Calculated properties

[HSE] monoclinic zirconium oxide, defect pair of Cl on the O site and Ga on the Zr site, in its lowest form at each charge (remark: it may have changed its form; not checked against measurements): transition level above the valence band top at -2% biaxial strain in the (001) plane (0/-2) = 5.271 eV